With r2SCAN, we obtain for ZnTe grown at 1000 °C (anion share 0) with P at a doping level of 10^19.3 cm⁻³ (remark: in holes, at the solubility limit) a log₁₀(doping limit/cm⁻³) of 20.34.
With RPBE, we obtain for BNi3(110) surface [I-4] a RPBE ΔE_ads(*C) of 2.25 eV, a RPBE ΔE_ads(*O) of -0.11 eV and a RPBE adsorption energy of C relative to that of O of 2.36 eV.
Calculations on NbO6Re [R3] with r2SCAN+rVV10 yield a mean atomic volume of 13.0 Å3/atom.
With DD-RSH-CAM, with the vacuum from r2SCAN+rVV10, we obtain for As2Cu3Rb3(0001) surface [R-3m] a DD-RSH-CAM ionization potential of 2.71 eV and an EA (DD-RSH-CAM) of 0.13 eV.